formula; case; theory; enthalpy of mixing from the two-dimensional end members TiSnS₄ and TiSnSe₄ of the same structure type [meV/atom]
TiSnSeS₃; ultrathin sheet; PET-MAD-S 1.6 (machine-learned potential); 2.889